Computed values

Au5Ag6Cu in No. 71, neutral missing silver atom (next to 4 Ag, 6 Au and 2 Cu), 36-site supercell, all Δμ = 0 relative to the elemental phases
functional: PET-OMAD-S (machine-learned potential)
E_form: 0.9 eV

(110) Mg4Sn3 surface in No. 71, 7.9 Å thick layer
functional: r2SCAN meta-GGA
remark: doubtful
density of electronic states g(E) within roughly 0.2 eV on either side of the Fermi level: 0.459 states/eV per atom

Zr2AlN in R-3m, (11-20) surface, 9.6 Å film
functional: r2SCAN+rVV10
workfunction: 3.2 eV

Zr3CuN in No. 63
functional: r2SCAN meta-GGA
enthalpy of formation: -1.0 eV atom⁻¹